* InCuCs<sub>2</sub>I<sub>6</sub> (Fm-3m, no. 225), under 2 GPa: r2SCAN meta-GGA atomic volume 37 A^3/atom
* ZrSi<sub>7</sub>C<sub>8</sub> (P3m1, no. 156): SevenNet-l3i5 (machine-learned potential) atomic volume 11 A^3/atom